Simulation summary

1. BaLaPd2Sb2 (P-3m1): DFT-PBEsol lowest optical phonon at the zone centre (negative if imaginary) 34.24 cm⁻¹, resistivity from phonons at 300 K (in the basal plane) 19.82 μΩ cm, resistivity from phonons at 300 K (along c) 941.5 μΩ cm, electron-phonon coupling constant λ 0.259, electrons' mean free path at 300 K 11.18 nm
2. zinc-blende SiGe, uniaxial strain ∥ [001]: +3.6%, transverse dimensions constant: DFT-PBEsol lowest optical phonon at the zone centre (negative if imaginary) 393.8 cm⁻¹
3. vanadium pentafluoride (VF5) (P4/n), at p = 6 GPa: vdW-DF2 lowest optical phonon at the zone centre (negative if imaginary) 117.1 cm⁻¹
4. Ti2ZnN MAX phase, under biaxial strain of +2% in the (0001) plane: HISS lowest optical phonon at the zone centre (negative if imaginary) 88.13 cm⁻¹
5. TiMoRuPt intermetallic (Pmmm): PET-MAD-S 1.6 (machine-learned potential) lowest optical phonon at the zone centre (negative if imaginary) 78.48 cm⁻¹
6. Nb2Pd (Fmmm), +1% biaxial strain in the (100) plane, other dimensions held: DFT-r2SCAN lowest optical phonon at the zone centre (negative if imaginary) 77.09 cm⁻¹
7. In4GaP4Sb (R3m): DFT-r2SCAN lowest optical phonon at the zone centre (negative if imaginary) 30.13 cm⁻¹
8. Hg3In3As2PSe3 (Cm): DFT-r2SCAN lowest optical phonon at the zone centre (negative if imaginary) 26.73 cm⁻¹
9. yttrium scandium niobium germanide YScNb2Ge2 (P4mm): PET-MAD-S 1.6 (machine-learned potential) lowest optical phonon at the zone centre (negative if imaginary) 111.7 cm⁻¹
10. orthorhombic tungsten diphosphide, under biaxial strain of -2% in the (001) plane: DFT-r2SCAN lowest optical phonon at the zone centre (negative if imaginary) 169.0 cm⁻¹
11. titanium aluminum silicide TiAl2Si (I4/mmm): DFT (LDA) lowest optical phonon at the zone centre (negative if imaginary) 198.1 cm⁻¹
12. Ti2V2Ir (I4/mmm): MACE-MPA-0 (machine-learned potential) lowest optical phonon at the zone centre (negative if imaginary) 121.0 cm⁻¹
13. MoPt2 (I4/mmm): DFT-r2SCAN lowest optical phonon at the zone centre (negative if imaginary) 71.60 cm⁻¹
14. CaTi2Ir2 (I4/mmm): PET-OMat-S (machine-learned potential) lowest optical phonon at the zone centre (negative if imaginary) 108.1 cm⁻¹
15. Sc3ZnAl2 (P4/mmm): DFT (LDA) lowest optical phonon at the zone centre (negative if imaginary) 115.7 cm⁻¹
16. bismuth aluminum fluoride BiAlF6 (R-3), at p = 8 GPa: PBEsol+D3 lowest optical phonon at the zone centre (negative if imaginary) 98.46 cm⁻¹